Simulation summary

Within DFT-PBEsol, zirconium nitride (Fm-3m) ([111] compression with full transverse and shear relaxation) is found to have a compressive Cauchy stress at a compressive strain of 12% of 40.2 GPa, a compressive Cauchy stress at a compressive strain of 14% of 45.7 GPa, a compressive Cauchy stress at a compressive strain of 16% of 50.6 GPa, a compressive Cauchy stress at a compressive strain of 18% of 53.5 GPa, a compressive Cauchy stress at a compressive strain of 20% of 53.9 GPa and a compressive Cauchy stress at a compressive strain of 22% of 52.1 GPa.